Simulation summary

At the r2SCAN ΔSCF level, W on In's site next to a vacancy of In in bixbyite In2O3 (space group Ia-3) (charge 0, on the In site with 6 O at 2.18 Å and the In site with 6 O at 2.13 to 2.23 Å, atom: W with 6 O at 1.81 to 2.15 Å, part of the defect) (remark: such values missed their lab check, which had only other elements) shows a W 4f BE shift due to initial-state effects, relative to the W-on-In defect at q = +3 of -1.17 eV.